Compound & Symmetry & System & Method & Result \\
\hline
Sn3S2TeSe3 & - & sheet & HSE06 & theoretical electronic band gap 1.20 eV \\
zincblende SiGe & - & - & PBEsol & bulk elastic modulus 81 GPa \\
Pd$_4$TeSe$_7$ & R3 & - & r2SCAN & calculated density 7.343 g/cm^3; average nearest-neighbor distance ⟨d$_{NN}$⟩ 2.493 angstrom; cell parameter a 8.911 angstrom; c 10.91 angstrom; average bond length from Te to its 4 closest atoms 2.640 angstrom; average bond length from Se to its 4 closest atoms 2.584 angstrom \\
cubic perovskite CsCdF3 & Pm-3m & - & PBEsol & theoretical largest energy gap near the Fermi level 3.159 eV; theoretical energy gap between occupied and unoccupied states 3.159 eV \\